DFT results

Q: What does r2SCAN+rVV10 give for CaMgP2Se6 (R3)?
A: The energy separation between the two highest valence bands is 0.08 eV.

Q: What does r2SCAN+rVV10 give for SrLaAuSe3 (P21/m)?
A: The energy separation between the two highest valence bands is 0.55 eV.

Q: What does r²SCAN give for triclinic WO₃?
A: The energy separation between the two highest valence bands is 0.00 eV.

Q: What does r2SCAN+rVV10 give for Ce1 Ho3 Rb3 Se8 (#166)?
A: The energy separation between the two highest valence bands is 0.00 eV.

Task: estimate the r²SCAN result for Mg1 O3 Sn1 (#62).
Answer: energy separation between the two highest valence bands 0.00 eV

Q: What does r2SCAN+rVV10 give for Ag1 Ba1 Br5 Cs2 (#36)?
A: The energy separation between the two highest valence bands is 0.06 eV.

Task: estimate the r²SCAN result for B1 Li1 O6 Si2 (#72).
Answer: energy separation between the two highest valence bands 0.24 eV

Q: What does r2SCAN+rVV10 give for C10H8Cl2I2N2Pt (C2/c)?
A: The energy separation between the two highest valence bands is 0.00 eV.

Task: estimate the r²SCAN result for Tb(SeO3)Cl (Pnma).
Answer: energy separation between the two highest valence bands 0.00 eV

Task: estimate the r2SCAN+rVV10 result for C₁₈H₁₅Cl₃PSb (#2).
Answer: energy separation between the two highest valence bands 0.06 eV

Q: What does r²SCAN give for Ag5 F8 Sc1 (#5)?
A: The energy separation between the two highest valence bands is 0.07 eV.

Q: What does r2SCAN+rVV10 give for Cs2PtAs2S6 (P-3)?
A: The energy separation between the two highest valence bands is 0.45 eV.